{"compound": "CdSc2S4", "space_group": "Fd-3m", "method": "HSE06", "calculated minimum vertical gap between the valence and conduction bands [eV]": 1.97, "measured": "optical gap 2.3 eV (spinel, optical absorption)"}
{"compound": "monoclinic Cu2In2SeS3", "space_group": "C2, No. 5", "system": "temperature: 300", "method": "Boltzmann equation in PET-MAD, on a structure that the potential relaxed and DFT didn't", "directionally averaged lattice contribution to the thermal conductivity at 300 K (MLFF + BTE) [W/m-K]": 5.27, "lattice thermal conductivity along the most conductive direction at 300 K from the Boltzmann transport equation with a machine-learned potential [W/m-K]": 6.01, "phonon thermal conductivity κ_ph in the direction where it is lowest, from the Boltzmann equation with an ML potential at 300 K [W/m-K]": 4.85, "highest-to-lowest directional ratio of lattice thermal conductivity κ_l at 300 K obtained by solving the BTE with a machine learning potential (MLP)": 1.24, "direction-averaged LTC in the isotopically pure limit at 300 K (MLP-based phonon BTE) [W/m-K]": 5.29, "mode-averaged relative phonon linewidth ⟨Γ/ω⟩ (MLFF + BTE, 300 K) [%]": 3.24}
{"compound": "monoclinic CuInVO5", "space_group": "P21/c, No. 14", "method": "r²SCAN+U", "density ρ [g/cc]": 5.17, "energy relative to competing phases [meV/atom]": 1}
{"compound": "trigonal CdHfN2", "space_group": "P3m1, No. 156", "method": "r2SCAN", "r2SCAN-calculated ε_inf": 8.19}
{"compound": "tetragonal ordered MgTe0.8S0.2", "space_group": "I-4m2, No. 119", "method": "perturbation theory (r²SCAN)", "electronic relative permittivity ε_el provided to AMSET": 4.8}
{"compound": "orthorhombic ordered HoGe0.25Si0.75", "space_group": "Pmm2, No. 25", "method": "r2SCAN", "principal plasma energy ratio ħω_p,mid/ħω_p,max": 0.50, "solar absorptance of a flat surface [%]": 52, "daylight transmittance at a film thickness of 10 nm [%]": 31, "Q_LSP (−ε′/ε″) at 633 nm": 0.00, "R at 633 nm [%]": 42, "ΔR between polarizations at 633 nm [points]": 9}
{"compound": "triclinic FePt8", "space_group": "P-1, No. 2", "method": "r2SCAN", "volume [Å^3/atom]": 15.1}
{"compound": "Sc4CoPt", "space_group": "I422", "system": "(110) surface", "method": "r2SCAN", "surface energy per unit area [J m⁻²]": 1.44}
{"compound": "(201)-oriented tetragonal BaSe3 surface", "space_group": "P-421m, No. 113", "method": "r²SCAN+rVV10", "surface energy per unit area [J m⁻²]": 0.58}
{"compound": "rhombohedral Ti3WC4", "space_group": "R-3m, No. 166", "method": "the bands' velocities (r²SCAN, with PBEsol's spin-orbit correction)", "bare plasma frequency from the r2SCAN functional, after any correction for spin-orbit effects [eV]": 4.33}
{"compound": "orthorhombic Zr3N4", "method": "r²SCAN with independent particles and HSE06's gap, at long wavelengths", "IPA birefringence Δn(0) in the static limit": 0.143, "static refractive index in the independent-particle approximation": 2.96, "measured": "Zr3N4 (phase not stated): refractive index 3.2"}
{"compound": "monoclinic Ba2Al", "space_group": "C2/m, No. 12", "method": "optB86b-vdW", "density ρ [g/cc]": 3.68, "energy relative to competing phases [meV/atom]": 72, "electronic density of states at the Fermi level N(E_F) [per eV per atom]": 1.61}
{"compound": "trigonal ordered MoTe1.5Se0.5", "space_group": "P3m1, No. 156", "method": "rev-vdW-DF2", "E_form [eV/atom]": -0.34}
{"compound": "monoclinic Cu2MgIn2S5", "space_group": "Cm, No. 8", "method": "r²SCAN+rVV10", "E_form [eV/atom]": -0.82}
{"compound": "BaTi2Nb2O6", "space_group": "P4/mmm", "system": "(101) surface", "method": "r2SCAN", "work function φ [eV]": 3.02}
{"compound": "monoclinic Tl2Mn3S6", "space_group": "C2/m, No. 12", "method": "HSE06", "calculated energy gap [eV]": 0.00}